DFT results

Task: estimate the r2SCAN+U+rVV10 result for RbCoO2 (P21/c).
Answer: density 4.28 g/cm³ and energy above competing phases 19 meV/atom
In experiments on RbCoO2 (orthorhombic, Pbca), the density is 4.46 g/cm³ (powder, directly measured, not X-ray density).

Q: What does DFT (r2SCAN) give for GdLuAu₂Si₂ (P6̄m2)?
A: The volume is 19.9 Å³/atom.